Computed values

Compound & Method & Remark & Bond dissociation energy at 0 K [eV] \\
\hline
gas-phase dissociation SnMeBr3 → SnMeBr2 + Br & B2GP-PLYP-D3(BJ)//ωB97X-D3(BJ) & not checked against measurements & 3.19 \\